Simulation summary

Q: What does r²SCAN give for SmOsSi3 (space group I4mm)?
A: The formation energy is -0.65 eV/atom.